First-principles data

compound & system & functional & remark & Fermi contact term for ¹¹⁵In [MHz] & A_min(¹¹⁵In) (hyperfine principal value of smallest magnitude) [MHz] & middle eigenvalue of the In-115 hyperfine matrix (ordered by magnitude) [MHz] & ¹¹⁵In hyperfine coupling tensor principal component (largest in magnitude) [MHz] \\
\hline
InGaZnO₄ (amorphous, low density, 4.75 g/cm³) & In atom (neighbours O at 2.02, 2.04, 2.10, 2.17 and 2.39 Å; nearest metal Zn at 2.95 Å; 4.6 Å from the defect) at interstitial H (charge 0; as H on metal; nearest metals In at 1.8 Å, Ga at 3.0 Å, Ga at 3.6 Å, Zn at 3.6 Å and Zn at 4.3 Å) & DFT (r2SCAN) & a learned potential made the glass; the structure isn't a minimum in HSE06; this method's Ga and In couplings were 30 to 70% too small in two measured radicals; the isotropic part lacks core polarization; this form is never the stable one in HSE06 & -83.1 & -73.4 & -87.4 & -88.4 \\